First-principles data

Compound & Space group & Functional & L* (CIELAB colour) & Colour parameter a* & b* (CIELAB color) & CIELAB chroma C* \\
\hline
monoclinic AgBiVO$_{5}$ & C2/c & r2SCAN & 47 & -1 & -8 & 8 \\
tetragonal BaPtAuAs$_{2}$ & P4/nmm & r2SCAN & 71 & -3 & -1 & 3 \\
monoclinic RhSnS$_{4}$ & C2/m & r²SCAN+rVV10 & 62 & 0.00 & -10 & 10 \\
orthorhombic Sc$_{3}$Cu$_{4}$Ga$_{4}$ & Immm & r2SCAN & 78 & 0.00 & 3 & 3 \\
ZrCo2Ga3 & P6/mmm & r2SCAN & 74 & 0.00 & 6 & 6 \\
monoclinic Y$_{6}$BiAs$_{2}$P$_{3}$ & C2/m & r2SCAN & 66 & 1 & 1 & 1 \\
Ba2NiO4 & I4/mmm & r²SCAN+U & 53 & 5 & 10 & 11 \\
cubic V$_{6}$RhSi & Pm-3 & r2SCAN & 85 & -1 & 5 & 5 \\
Pr3Pt4 & R-3 & r2SCAN & 77 & 2 & 2 & 3 \\
Sc4InSiN2 & P-6m2 & r2SCAN & 77 & 0.00 & 7 & 7 \\
monoclinic Cu$_{2}$ScTe$_{3}$ & P2$_{1}$/m & r²SCAN+rVV10 & 62 & -1 & -6 & 6 \\
monoclinic NiIrSe$_{4}$ & C2/m & r²SCAN+rVV10 & 74 & 3 & 5 & 6 \\
tetragonal Th$_{3}$PaSe$_{4}$ & I4/mmm & r²SCAN+rVV10 & 80 & 3 & 32 & 32 \\
Bi2AuSe2 & P21/m & r²SCAN+rVV10 & 77 & 0.00 & -3 & 3 \\
monoclinic Y$_{6}$RhS$_{5}$ & C2/m & r2SCAN & 67 & 11 & 6 & 13 \\
tetragonal CaPd$_{4}$As$_{2}$ & P4$_{2}$/mnm & r2SCAN & 79 & 2 & 8 & 8 \\
NiAsSe & Pca21 & r2SCAN & 76 & 3 & -3 & 4 \\
La2AlSn8 & P4/mmm & r2SCAN & 88 & -1 & 4 & 4 \\
orthorhombic Pt$_{5}$Zn$_{2}$Al & Pbam & r2SCAN & 85 & 0.00 & 5 & 5 \\
orthorhombic BaPtGa$_{3}$ & Cmcm & r2SCAN & 80 & 1 & 10 & 10 \\
cubic MnNiIrAl & F-43m & r2SCAN & 77 & 1 & 9 & 10 \\
monoclinic Ba$_{2}$CaIn$_{2}$Bi$_{4}$ & C2/m & r²SCAN+rVV10 & 72 & 1 & -5 & 5 \\
rock-salt SnS & Fm-3m & r2SCAN & 79 & -1 & -3 & 3 \\
orthorhombic Mg$_{2}$Pd$_{3}$Pt & Cmmm & r2SCAN & 82 & -1 & 3 & 3 \\